First-principles data

| formula | symmetry | system | method | remark | result |
|---|---|---|---|---|---|
| baddeleyite-type HfO<sub>2</sub> | - | Sc at the Hf position paired with a Cu interstitial, charge +1, spin 1/2, about C1 symmetry, nucleus: Hf with 7 O at 2.05 to 2.22 Å and 1 Cu at 2.59 Å, 2.59 Å from the atom with the most spin | hybrid DFT (HSE06) | - | local spin population from Voronoi analysis -0.005 electrons; d-orbital spin population in the atom's PAW sphere -0.004 electrons |
| diamond cubic Si | Fd-3m | S substitutional paired with a Sn substitutional, charge +1, spin 1/2, about C3v symmetry, nucleus: Si with 4 Si at 2.36 Å, 5.85 Å from the atom with the most spin, mean of 3 alike | PBEsol on HSE06 geometries | probably depends on the cell's size | local spin population from Voronoi analysis 0.005 electrons |
| 4H-SiC | - | Al at the Si position paired with F at the C position, 4H polytype, charge +1, spin 1/2, on the hexagonal site of Si and the quasi-cubic site of C, about Cs symmetry, nucleus: Si with 4 C at 1.87 to 1.91 Å, 2.89 Å from the atom with the most spin, mean of 2 alike | r²SCAN on HSE06 geometries | this charge is never the stable one | local spin population from Voronoi analysis 0.015 electrons |